Calculated properties

| Compound | Symmetry | System | Functional | Remark | Result |
|---|---|---|---|---|---|
| BaLaMnO4 | I4mm | - | PBEsol | - | bulk modulus 127 GPa |
| Mo2IrNi | P4/mmm | - | LDA | - | volume 13.3 Å³/atom |
| PbGeSi6 | Cm | - | HISS | - | theoretical band gap 0.71 eV |
| PtCl3I | C2/m | -1.2% biaxial strain parallel to (001) | rVV10 | - | energy relative to the unstrained cell 1.458 meV/atom; mean in-plane stress, positive in tension -0.783 GPa |
| InGa2BAs3P | Cm | - | PBEsol | without LO-TO splitting | highest zone-center phonon frequency 614 cm-1 |
| BeCdSi2As4 | I-4 | - | HLE16 | - | hole mass (harmonic mean over directions) 0.256 m_e |
| Be2Zn3CdSe3STe2 | P1 | - | r²SCAN | - | density 5.139 g/cm³; mean distance to the nearest neighbour 2.344 Å; lattice constant a 6.932 Å; lattice constant b 6.955 Å; lattice constant c 6.959 Å; mean distance from Se to its 4 nearest neighbours 2.440 Å |
| MnOs2Al3 | Cmmm | - | r²SCAN | - | volume 13.6 Å³/atom |
| Zr4PtNi | P4/mmm | - | EAM (force field) | - | highest zone-centre vibration of the computed cell 224.6 cm⁻¹ |
| Ge3Se2Te | C2/c | - | TASK | doubtful: the gap is so narrow that the bands may be inverted | mean electron effective mass 0.04 m_e |
| In3GaAl2P6 | P-4m2 | - | r²SCAN | - | formation energy -0.51 eV/atom |
| As2OS2 | Cmc21 | - | rVV10 | - | lowest optical phonon at the zone centre (negative if imaginary) 50.09 cm⁻¹ |
| Pd3PtSi2 | I-42d | - | PBEsol | - | formation energy -0.70 eV/atom |
| Be2CdS2Se | Cmc21 | - | HSE06 | - | theoretical band gap 3.61 eV |
| ordered AgAl0.5Ga0.5S2 | I-4 | - | DD-RSH-CAM | - | theoretical smallest direct gap 3.316 eV |
| B4PAs2Sb | Pmm2 | +0.5% biaxial strain in the (100) plane | r²SCAN | - | lattice constant a 3.412 Å; lattice constant b 3.436 Å; lattice constant c 9.771 Å; density 5.014 g/cm³; mean distance to the nearest neighbour 2.076 Å; shortest distance from P to its first shell of neighbours 2.023 Å |
| ordered In0.25Al0.75N | Amm2 | - | HSE06 | - | theoretical band gap 3.18 eV |
| K2NaVO8 | I-42m | - | PBEsol | - | elastic constant C33 44.17 GPa; elastic constant C44 3.41 GPa; highest zone-centre vibration of the computed cell 952.6 cm⁻¹; Poisson's ratio (Hill average) 0.402 |
| Fe6InSi | P4/mmm | - | PBEsol+SOC | - | theoretical band gap 0.00 eV |
| In2Ga3BAs6 | Pmm2 | - | PET-MAD-S 1.6 (machine-learned potential) | - | elastic Debye temperature 314.1 K |
| ordered Mg0.2Zn0.8S0.6Te0.4 | Imm2 | uniaxial [100] strain of -2% | RS-DDH | - | theoretical band gap 1.95 eV |
| germanium diselenide | Pa-3 | - | MACE-MPA-0 (machine-learned potential) | without LO-TO splitting | highest zone-center phonon frequency 227 cm-1 |
| ordered Ca2SiSe3.5S0.5 | Pm | - | PBEsol | - | lowest optical phonon at the zone centre (negative if imaginary) 38.43 cm⁻¹; mean electronic relative permittivity 6.301; long-wavelength refractive index (mean over directions) 2.510 |
| CdAgZn | P-6m2 | - | LAK | - | volume 19.3 Å³/atom |